Computed values

Crystal; Space group; Case; Method; Remark; Result
Cu; Fm-3m, no. 225; close-packed A-step edge (square microfacet) on the (111) face, non-reconstructed, one atomic layer in height; RPBE on rescaled PBEsol geometries; "not checked against measurements; not resolved from the numerical error"; step-step repulsion strength A (energy per length A/w² at step spacing w) 26 meV Å
TiCl4(g) + 7/6 Al(CH3)3(g) → TiAl(s) + 1/6 AlCl3(g) + 7/2 CH3Cl(g); -; -; ωB97M(2) with measured sublimation enthalpies and rev-vdW-DF2's formation energy of the solid; the same calculation in ωB97M-V missed its lab check; enthalpy change of the reaction at 298 K 3.90 eV